Computed values

1. H-elimination step cyclo[CCCH$_{2}$CH$_{2}$CCCH$_{2}$CH$_{2}$]* → cyclo[CCCH$_{2}$CH$_{2}$CCCH$_{2}$CH]* + H* on an Ir(211) slab: harmonic transition-state theory on r2SCAN+rVV10//rev-vdW-DF2 (remark: the same calculation in rev-vdW-DF2 missed its lab check on barriers) log10(k$_{f}$/s⁻¹) at 200 °C 8.2, log10(k$_{f}$/s⁻¹) at 300 °C 9.1, log10(k$_{f}$/s⁻¹) at 400 °C 9.7, log10 of the reverse rate constant in s⁻¹ at 300 °C, per site at unit coverages 3.2
2. titanium nitride (space group Fm-3m), Mn$_{Ti}$ defect: optB86b-vdW on r2SCAN geometries local magnetic moment on Mn 3.33 μB
3. single Cu atom adsorbed on Ru(10-10): r2SCAN+rVV10 (remark: this method missed its lab check on barriers; the slab's magnetism may be an artefact) E$_{d}$ (hopping, easiest direction) 0.278 eV, surface migration energy by the hopping mechanism, second easiest direction 0.856 eV
4. amorphous In-Ga-Zn oxide (In:Ga:Zn = 5:1:6), O atom (bonded to 1 In, 2 Ga and 1 Zn; 3.00 Å from the defect) at interstitial H (charge -1; as H on metal; nearest metals Ga at 1.6 Å, Ga at 2.4 Å, Zn at 2.4 Å, Zn at 2.9 Å and In at 3.2 Å): HSE06 on r2SCAN geometries (remark: such values missed their lab check; a learned potential made the glass; usually not the lowest form at this charge) nuclear quadrupole coupling constant C_Q of ¹⁷O 2.77 MHz
5. am-SiO$_{2}$ with a surface OH concentration of 4.1 per nm², C atom (in a molecule with no bond to the surface; bonded to 3 H and C) of intact adsorbed RuCpEt(CO)2, adsorbed at a surface density of 0.69 × 10¹⁴ per cm²: r2SCAN ΔSCF on r2SCAN+rVV10 geometries (remark: its lab check passed, but had no case like this; one small patch, and a learned potential made the glass; the surface is metastable, as it has a lower form) C 1s XPS peak position on a binding-energy scale zeroed at the adsorbate-free surface's vacuum level and calibrated with one measured line 289.73 eV
6. SiH2F2 adsorbed on Si-terminated hexagonal MoSi2(10-11): optB88-vdW//rev-vdW-DF2 (remark: the same calculation in rev-vdW-DF2 missed its lab check) binding energy to the surface (negative if bound) -0.31 eV, formation energy taking HF(g), SiH$_{4}$(g) and H$_{2}$(g) as reference states -2.89 eV
7. gaseous Cu(nacnac)(CO), name: carbonyl(N,N'-dimethyl-2,4-pentanediiminato)copper: B2GP-PLYP-D3(BJ)//ωB97X-D3(BJ) (remark: not checked against measurements; more diffuse functions might bind the anion more; the ion is at best metastable) EA (adiabatic) -0.50 eV, first VDE of the corresponding monoanion -0.24 eV
8. HI_ads + O_ads -> OH_ads + I_ads on t-WSi$_{2}$(112) (Si-terminated): rev-vdW-DF2 (remark: this method missed its lab check; the surface itself rearranges; the top lies below the separated reactants or products) E$_{a}$ relative to separately adsorbed reactants -0.02 eV